Compound; Space group; System; Theory; Remark; Result; experiment
CaIrO3; Cmcm; (110) surface, 12.1 Å film; GAM; doubtful; work function 4.76 eV; -
NbNi2Al; No. 123; -; r2SCAN+rVV10; -; volume 12.7 Å³/atom; -
4H-CdBr2; -; sheet, 2 layers; rVV10; -; cleavage energy 0.27 J/m2; -
Nb3Br8; -; neutral Br monovacancy (V_Br) (site 2 of 4) in a sheet, 33-atom cell; HSE06; doubtful; work function 4.64 eV; -
Mg5Sc3; No. 139; neutral Mg monovacancy (V_Mg) (next to 8 Mg), 32-atom cell, Mg-rich; PBEsol; -; formation energy 1.42 eV; -
Ti5Al11; No. 99; neutral Ti monovacancy (V_Ti) (site 4 of 5), 32-atom cell; optB88-vdW; -; density of states within about 0.4 eV of the Fermi level 0.458 states/eV per atom; -
Au2Ag7; No. 162; Pt on the Ag site (Pt_Ag) (next to 10 Ag and 2 Au), 1 in 21; r2SCAN+SOC; doubtful; density of states within about 0.4 eV of the Fermi level 0.247 states/eV per atom; -
Ti4C; No. 166; -; PBEsol; -; density of states within about 0.2 eV of the Fermi level 1.129 states/eV per atom; -
Mg2YAu; No. 216; Ca on the Y site (Ca_Y), 1 in 8; HSE06; -; density of states within about 0.4 eV of the Fermi level 0.412 states/eV per atom; -
Hf3RuPd2; P4/mmm; (110) surface, 9.0 Å film; LDA; doubtful: it includes the strain energy of another functional's geometry; surface energy 2.05 J/m2; -
Zr4PtAg; P4/mmm; neutral Zr-on-Ag antisite, 24-atom cell, from the pure elements; BEEF-vdW; doubtful: it includes the strain energy of another functional's geometry; formation energy 0.82 eV; -
CaAg3Ga3(010); No. 11; 10.9 Å film; HSE06; -; work function 3.83 eV; -
Cu2HgGeS3Te; No. 8; -; HSE06; -; "calculated widest gap near the Fermi level 0.855 eV; calculated gap between filled and empty levels 0.855 eV"; -
Ca5Sb3; No. 193; Pb on the Sb site (Pb_Sb), 1 in 12; MS-PBEl; -; density of states within about 0.4 eV of the Fermi level 0.254 states/eV per atom; -
Hf3Zr3Nb2N8; No. 12; neutral C interstitial (C_i), 48-atom cell, from the pure elements; r2SCAN+SOC; doubtful: it includes the strain energy of another functional's geometry; formation energy 5.97 eV; -
TaWMo2; -; (010) film, about 9 Å thick (on the ordered crystal's own axes); rMS-RPBEl; -; density of states within about 0.2 eV of the Fermi level 0.695 states/eV per atom; -
V3Sn; P4/mmm; In substituting for Sn, 1 in 8; r²SCAN; -; substitution energy 0.53 eV; -
CaTiO3; No. 74; neutral O monovacancy (V_O) (4-fold site), 40-atom cell, from the pure elements; SCAN+rVV10; doubtful: it includes the strain energy of another functional's geometry; formation energy 6.31 eV; -
Mo3VS6Se2; No. 156; neutral S monovacancy (v_S) (site 3 of 6), 36-atom cell; PBEsol+DMFT; -; "largest lasting moment of a d shell in the paramagnet 0.521 μB; largest instantaneous moment of a d shell 1.831 μB"; -
W5Mo3; No. 155; neutral Mo monovacancy (V_Mo), 32-atom cell; r²SCAN; -; density of states within about 0.4 eV of the Fermi level 0.527 states/eV per atom; -
FeCoB2; No. 26; -; PBEsol+DMFT; -; "largest lasting moment of a d shell in the paramagnet 0.628 μB; largest instantaneous moment of a d shell 1.788 μB; mass enhancement of the quasiparticles 1.719"; -
Ca2Cu2CoO2S2; I4/mmm; -; HSE06; doubtful; largest spin moment on one atom 2.672 μB; -
Ca2Ag4ZnGa3; No. 21; Ge on the Ga site (Ge_Ga) (4-fold site), 1 in 9; MACE-MPA-0 (machine-learned potential); -; substitution energy 0.18 eV; -
ZrSnS2Se2; Cm; sheet, 1 layer; rev-vdW-DF2; -; calculated band gap 0.00 eV; -
Li2Y2IBr7; No. 8; -; PET-MAD-S 1.6+D3(BJ) (machine-learned potential); -; bulk modulus 14 GPa; -
InSbO4; No. 65; -; r²SCAN; -; "lattice constant a 6.667 Å; lattice constant b 6.969 Å; lattice constant c 3.188 Å; density 6.740 g/cm³; mean distance to the nearest neighbour 2.004 Å; mean distance from Sb to its 6 nearest neighbours 2.007 Å"; InSbO4 (tetragonal, P42/mnm): density 6.89 g/cm³ (calculated from lattice parameters)
PtAu3(11-20); No. 187; 4.2 Å film; r²SCAN; -; work function 5.12 eV; -
AgC4N3; No. 8; -; r2SCAN+D3(BJ); -; "lattice constant a 11.45 Å; lattice constant b 7.851 Å; lattice constant c 6.380 Å"; -
CaFe2Si2(101); No. 139; 10.8 Å film; HSE12s; -; net magnetic moment 1.11 μB/atom; -
Pb4At7I; No. 8; -; r²SCAN; doubtful: it includes the strain energy of another functional's geometry; formation energy -0.90 eV/atom; -
La2Pd2SiAs(11-20); No. 187; 10.7 Å film; optPBE-vdW; -; density of states within about 0.2 eV of the Fermi level 0.664 states/eV per atom; -
Zr2Si; No. 140; -; HISS; -; density of states within about 0.4 eV of the Fermi level 0.352 states/eV per atom; -